First-principles data

Compound  Space group  Method  Result
SrBaOSe  #29  r²SCAN+rVV10  distance to the next valence band 0.00 eV
potassium mercury neptunium chloride (K<sub>2</sub>HgNpCl<sub>6</sub>)  #146  r²SCAN+rVV10  mean electron mass 41.00 electron masses